First-principles data

When HoMoO₄Br (C2/m) is calculated with r2SCAN+rVV10, the calculated density is 5.57 g/cm^3 and the formation energy with respect to competing phases is -36 meV per atom.
When ScMoN₂ (C2/m) is calculated with DFT (r2SCAN), the calculated density is 6.69 g/cm^3, the atomisation energy per atom is 6.17 eV/atom and the density of states at the Fermi energy is 0.136 per eV per atom.
We ran r2SCANh on half-Heusler MgNiSb (F-43m) and found that its calculated density is 6.25 g/cm^3 and its formation energy with respect to competing phases is -42 meV per atom.
Experimentally, V3B4 (orthorhombic, Immm) has a density of 5.43 g/cm³ (theoretical (X-ray) density). When V₃B₄ (Immm) (no spin) is calculated with DFT (r2SCAN), the calculated density is 5.51 g/cm^3, the atomisation energy per atom is 6.42 eV/atom and the density of states at the Fermi energy is 0.377 per eV per atom.
When Cu₈InGa₇O₁₆ (C2/m) is calculated with r2SCANh, the calculated density is 6.37 g/cm^3 and the formation energy with respect to competing phases is 14 meV per atom.
When double perovskite Ca₂InTaO₆ is calculated with DFT (r2SCAN), the calculated density is 6.28 g/cm^3, the formation energy with respect to competing phases is -12 meV per atom and the atomisation energy per atom is 6.14 eV/atom.
When LiGd (P4/nmm) is calculated with DFT (r2SCAN), the calculated density is 5.01 g/cm^3, the formation energy with respect to competing phases is 65 meV per atom, the atomisation energy per atom is 2.73 eV/atom and the density of states at the Fermi energy is 0.84 per eV per atom.
In the lab, Te2O5 (P21) shows a density of 5.69 g/cm³. When Te₂O₅ (tellurium pentoxide) (P2₁) is calculated with r2SCAN+rVV10, the calculated density is 5.76 g/cm^3, the formation energy with respect to competing phases is 1 meV per atom and the atomisation energy per atom is 3.82 eV/atom.
In experiments on Ga (Cmce), the density is 5.93 g/cm³ (293 K) and the cohesive energy is 64.9 kcal/mol (pseudotetragonal, heat of sublimation). We ran r2SCAN+rVV10 on Ga (elemental gallium) (Cmce) and found that its calculated density is 6.12 g/cm^3, its atomisation energy per atom is 3.03 eV/atom and its density of states at the Fermi energy is 0.154 per eV per atom.
When LaAuSb₂ (P4/nmm) is calculated with DFT (PBEsol), the calculated density is 9.51 g/cm^3, the formation energy with respect to competing phases is 18 meV per atom and the density of states at the Fermi energy is 0.36 per eV per atom.
We ran DFT (r2SCAN) on MgHf2N (Cmcm) and found that its calculated density is 9.79 g/cm^3, its formation energy with respect to competing phases is 112 meV per atom, its atomisation energy per atom is 5.71 eV/atom and its density of states at the Fermi energy is 0.47 per eV per atom.
When Sr4Rh (Cmce) is calculated with DFT (r2SCAN), the calculated density is 3.36 g/cm^3, the formation energy with respect to competing phases is -1 meV per atom, the atomisation energy per atom is 2.69 eV/atom and the density of states at the Fermi energy is 0.70 per eV per atom.
When Y₁₅VSe₁₆S₁₆ (P1) is calculated with DFT (r2SCAN), the calculated density is 4.50 g/cm^3, the formation energy with respect to competing phases is 13 meV per atom and the atomisation energy per atom is 5.09 eV/atom.
In the lab, GaP (F-43m) shows a density of 4.129 g/cm³ (zinc-blende, X-ray density from lattice constant) and a cohesive energy of 3.56 eV per atom (bulk 3D crystal). When zinc-blende gallium monophosphide is calculated with DFT (r2SCAN), the calculated density is 4.12 g/cm^3 and the atomisation energy per atom is 3.64 eV/atom.
We ran DFT (r2SCAN) on LuBi2O4I (P4/mmm) and found that its calculated density is 8.95 g/cm^3, its formation energy with respect to competing phases is -30 meV per atom and its atomisation energy per atom is 4.75 eV/atom.
When Ag₃InGa₂Se₆ (I4̄) is calculated with r2SCAN+rVV10, the calculated density is 5.71 g/cm^3, the formation energy with respect to competing phases is 1 meV per atom and the atomisation energy per atom is 3.38 eV/atom.